At the MVS level, KFe2IO6 (space group R3, no. 146) shows a largest local spin magnetic moment μ_spin of 3.994 μ_B. According to vdW-DF-cx+U, copper niobate (space group P-1, no. 2) (remark: not the ground state) has a largest local spin magnetic moment μ_spin of 0.750 μ_B. At the r²SCAN level, ordered MnSe0.125Te0.875 (space group P3m1, no. 156) (in the unit cell of Zn8SeTe7) shows a largest local spin magnetic moment μ_spin of 4.529 μ_B. At the HSE12 level, CuMoO4-III (space group P-1) (-4.5% biaxial strain in the (010) plane) (remark: not the ground state) shows a largest local spin magnetic moment μ_spin of 0.798 μ_B, an E_strained − E_unstrained of 30.90 meV per atom and a direction-averaged in-plane stress σ_ip (positive for tension) of -10.34 GPa. According to HSE06+D3(BJ), CuCl3 (space group C2/m, no. 12) (-3.6% uniaxial deformation along [001], cell otherwise fixed) has a largest local spin magnetic moment μ_spin of 0.774 μ_B. According to r²SCAN, EuBi2O4I (space group P4/mmm, no. 123) has a largest local spin magnetic moment μ_spin of 5.891 μ_B. According to LDA+SOC, MoN2F4 (space group P-1) (-1.6% uniaxial strain along [100]) has a largest local spin magnetic moment μ_spin of 1.679 μ_B and a max. abs. orbital moment on a single atom of 0.183 μ_B. At the r²SCAN+rVV10 level, Sr2MnSnO6 (space group I4/m, no. 87) (under biaxial strain of +1.2% in the (001) plane) shows a largest local spin magnetic moment μ_spin of 2.615 μ_B, an E_strained − E_unstrained of 3.473 meV per atom and a direction-averaged in-plane stress σ_ip (positive for tension) of 3.812 GPa. According to HSE, LiNiBr4 (space group I-4, no. 82) (remark: not the ground state) has a largest local spin magnetic moment μ_spin of 1.824 μ_B. At the MGGAC level, defect chalcopyrite manganese thiogallate (under biaxial strain of -3% in the (001) plane) shows a largest local spin magnetic moment μ_spin of 4.437 μ_B. At the HSE12 level, Fe3PdO (space group Pm-3m) shows a largest local spin magnetic moment μ_spin of 3.423 μ_B. According to rev-vdW-DF2, manganese hexafluorotitanate (space group R-3, no. 148) has a largest local spin magnetic moment μ_spin of 4.492 μ_B.